{"formula": "Cu2HgGeS2Te2", "sg": "C2", "case": "-2% biaxial strain in the (010) plane", "xc": "HISS", "V/N [Å^3/atom]": 23.5}
{"formula": "Y2PdSi", "sg": "Amm2", "xc": "r²SCAN", "density of states N(E) averaged over approximately EF ± 0.2 eV [states/eV per atom]": 0.491, "mean carrier speed at the Fermi energy [10⁵ m/s]": 3.382, "unscreened plasma energy averaged over polarisation directions [eV]": 2.635, "directionally averaged resistivity–mean free path product [10⁻¹⁶ Ω m²]": 27.89}
{"formula": "Ga4PAsSb2", "sg": "P3m1", "xc": "AM05", "V/N [Å^3/atom]": 25.0}
{"formula": "BaSrTe2", "sg": "R3m", "xc": "PBEsol+D3(BJ)", "B0 [GPa]": 39}